Computed values

* CrMoN2 [P-3m1]: PET-OMat-S (machine-learned potential) bulk modulus 270 GPa
* stillwellite-type lead borophosphate: MACE-MPA-0 (machine-learned potential) bulk modulus 87 GPa
* Sc2PdCu [P4/mmm]: PET-OMAD-S (machine-learned potential) bulk modulus 101 GPa
* TaMoW2Co8 [P3m1]: r2SCAN bulk modulus 298 GPa